DFT results

At the revTPSS level, Ag2Te2Se (C2/m) (remark: doubtful: it includes the strain energy of another functional's geometry) shows an energy of formation of 0.07 eV per atom.